PdAuSn₈ (C222) was studied in PET-OMat-S (machine-learned potential), where its lowest optical phonon frequency at Γ (imaginary shown as negative) equals 33.38 1/cm.
Within PBE, IrPt₂NiSi₄ (Pm) is found to have a volume per atom of 14.4 A^3/atom.
Within WC, Co₃Fe (C2/m) is found to have a magnetization M of 1.79 μ_B/atom.
Within r2SCAN+D4, antifluorite dimagnesium carbide (-1.2% [001] uniaxial strain) (remark: doubtful) is found to have a hole effective mass (harmonic mean over directions) of 0.474 m_0.